DFT results

* VHfCN (R3m, #160): PET-MAD-S 1.6 (machine-learned potential) bulk modulus 253 GPa
* SnSi5 (P3m1, #156): PBEsol bulk modulus 79 GPa
* zinc-blende cadmium(II) sulfide: LAK bulk modulus 58 GPa [expt.: CdS (greenockite, P63mc): bulk modulus = 62.7 GPa (single crystal, 298 K, adiabatic)]
* AlCuRuCo (I-4m2, #119): SevenNet-l3i5 (machine-learned potential) (remark: doubtful: it relaxed to a cell whose proportions differ from the given one's by over 8%) bulk modulus 187 GPa
* NiPtSi4 (R-3m, #166): PET-OMat-S (machine-learned potential) bulk modulus 136 GPa
* wurtzite aluminium phosphide (P63mc, #186): PBE+D4 bulk modulus 88 GPa [expt.: AlP (F-43m): bulk modulus = 95 GPa]
* SnMgLi2 (P63/mmc, #194): PET-MAD-S 1.6 (machine-learned potential) bulk modulus 32 GPa
* PbYPS (P4/mmm, #123): PBE bulk modulus 70 GPa
* Zn2CdTe3 (P3m1, #156): r2SCAN bulk modulus 46 GPa
* sodium niobium oxide (R3m, #160): PBE (remark: doubtful: the cell is unstable against strain in DFT) bulk modulus 142 GPa [expt.: NaNbO3 (Pbcm): bulk modulus = 157.5 GPa (298 K)]
* hexagonal diamond silicon: PBEsol bulk modulus 94 GPa [expt.: Si (phase not stated): bulk modulus = 99.2 GPa (single crystal, 77.2 K, from single-crystal elastic constants)]
* Cu3Mg2O5 (R3m, #160): MACE-MPA-0 (machine-learned potential) bulk modulus 119 GPa
* BiIn2Ni2 (P3m1, #156): PET-OMat-S (machine-learned potential) bulk modulus 71 GPa
* Ga2PAs (Pmn21): PBEsol bulk modulus 77 GPa
* FeHfB (P-62m, #189): MACE-MPA-0 (machine-learned potential) bulk modulus 197 GPa
* CuAlTe2 (P3m1): PET-MAD-S 1.6+D3(BJ) (machine-learned potential) bulk modulus 53 GPa